First-principles data

- trigonal Sn2Si9C (P3m1, trigonal), point defect P_Si (site 6 of 9), site fraction 1/27: LDA (remark: doubtful: it includes the strain energy of another functional's geometry) substitution energy E_sub 0.3 eV
- delafossite AgAlO2 (R-3m, rhombohedral), point defect P_Al, site fraction 1/7: GGA-PBEsol substitution energy E_sub 4.7 eV